When GaScO3 (R-3, #148) (+1.5% uniaxial strain along [11-20]) is calculated with PET-OMat-S (machine-learned potential), the strain energy Es is 1.586 meV atom⁻¹ and the uniaxial stress (tension positive) is 3.146 GPa.
When In7P5As2 (R3m, #160) (+0.5% biaxial strain in the (0001) plane) is calculated with PBE, the strain energy Es is 0.493 meV atom⁻¹ and the average in-plane stress (tensile positive) is 0.590 GPa.
We ran CHGNet 0.3.0 (machine-learned potential) on PdCoOSe (R3m, #160) (+1.5% uniaxial strain along [0001], other dimensions held) and found that its strain energy Es is 0.260 meV atom⁻¹ and its uniaxial stress (tension positive) is 0.722 GPa.
When CdSnSb2 (I-42d, #122) (+0.75% biaxial strain in the (001) plane) is calculated with PBEsol, the strain energy Es is 0.485 meV atom⁻¹ and the average in-plane stress (tensile positive) is 0.408 GPa.
When moganite (SiO2) (-1% uniaxial strain along [001]) is calculated with r2SCAN, the strain energy Es is 0.445 meV atom⁻¹ and the uniaxial stress (tension positive) is -0.644 GPa.
We ran PET-MAD-S 1.6 (machine-learned potential) on GaAlN2 (P3m1) (+1.5% biaxial strain in the (0001) plane) and found that its strain energy Es is 6.775 meV atom⁻¹ and its average in-plane stress (tensile positive) is 6.432 GPa.
We ran PBEsol on Se (Pmma) (-0.75% biaxial strain in the (010) plane) (remark: doubtful) and found that its strain energy Es is 1.242 meV atom⁻¹.
When ordered Ba0.5Sr0.5HfO3 (P4/mmm, #123) (-1.5% biaxial strain in the (001) plane) is calculated with PBEsol, the strain energy Es is 8.807 meV atom⁻¹ and the average in-plane stress (tensile positive) is -6.671 GPa.
When Cu4OS (P-43m, #215) (-2% uniaxial strain along [111]) is calculated with PBE, the strain energy Es is 0.415 meV atom⁻¹.
When SiGe7 (Amm2) (+3.6% shear strain between [100] and [010]) is calculated with PBEsol, the strain energy Es is 3.380 meV atom⁻¹ and the shearing stress (τ) is 1.313 GPa.
When ordered AlP0.5As0.5 (R3m, #160) (-3% biaxial strain in the (0001) plane) is calculated with PET-OMat-S (machine-learned potential), the strain energy Es is 21.71 meV atom⁻¹ and the average in-plane stress (tensile positive) is -5.467 GPa.
We ran GFN1-xTB (tight binding) on CaF2-type CoSi2 (+2.4% uniaxial strain along [111], other dimensions held) and found that its strain energy Es is 5.748 meV atom⁻¹ and its uniaxial stress (tension positive) is 5.225 GPa.
We ran PBEsol on ordered CdS0.25Se0.25Te0.5 (Pm, #6) (-1.5% biaxial strain in the (001) plane) and found that its strain energy Es is 2.822 meV atom⁻¹ and its average in-plane stress (tensile positive) is -0.991 GPa.
We ran EAM (force field) on Mo6Co7 μ phase (+0.8% biaxial strain in the (0001) plane) and found that its strain energy Es is 1.994 meV atom⁻¹ and its average in-plane stress (tensile positive) is 2.890 GPa.
When HfSnS2Se2 (P2/m, #10) (+1% biaxial strain in the (100) plane, other dimensions held) is calculated with RPBE (remark: doubtful: it includes the strain energy of another functional's geometry), the strain energy Es is -8.398 meV atom⁻¹.
We ran rev-vdW-DF2 on MoO3 (Cmcm, #63) (+1.2% shear strain between [100] and [001]) and found that its strain energy Es is 0.425 meV atom⁻¹ and its shearing stress (τ) is 0.907 GPa.
We ran PBE+D3(BJ) on Cd2PI (R3m) (+1.5% biaxial strain in the (0001) plane) and found that its strain energy Es is 4.197 meV atom⁻¹ and its average in-plane stress (tensile positive) is 1.379 GPa.
When Li2VCrO4 (C2/m, #12) (+3% uniaxial strain along [001]) is calculated with PET-OMat-S (machine-learned potential), the strain energy Es is 5.300 meV atom⁻¹ and the uniaxial stress (tension positive) is 5.942 GPa.
When W2MoO9 (Cmmm) (-1.5% biaxial strain in the (100) plane) is calculated with PBEsol, the strain energy Es is 11.13 meV atom⁻¹ and the average in-plane stress (tensile positive) is -7.871 GPa.
When Nb2AlC MAX phase (-2% biaxial strain in the (11-20) plane) is calculated with PET-OMat-S (machine-learned potential), the strain energy Es is 12.44 meV atom⁻¹ and the average in-plane stress (tensile positive) is -6.906 GPa.
We ran CHGNet 0.3.0 (machine-learned potential) on SnSi2O6 (C2, #5) (-2.25% biaxial strain in the (001) plane, other dimensions held) and found that its strain energy Es is 1.656 meV atom⁻¹ and its average in-plane stress (tensile positive) is -0.876 GPa.
We ran PET-MAD-S 1.6 (machine-learned potential) on Cs3TiF7 (P4/mbm, #127) (+1.2% biaxial strain in the (001) plane) and found that its strain energy Es is 0.604 meV atom⁻¹ and its average in-plane stress (tensile positive) is 0.399 GPa.
We ran PBE on an ultrathin sheet of ordered Zr0.5Ti0.5Se2 (-1.6% biaxial strain in its plane) and found that its strain energy Es is 4.856 meV atom⁻¹ and its average in-plane stress (tensile positive) is -1.312 N/m.
When TaW2MoN4 (P-3m1, #164) (-2.4% biaxial strain in the (0001) plane) is calculated with MACE-MPA-0 (machine-learned potential), the strain energy Es is 34.83 meV atom⁻¹ and the average in-plane stress (tensile positive) is -24.30 GPa.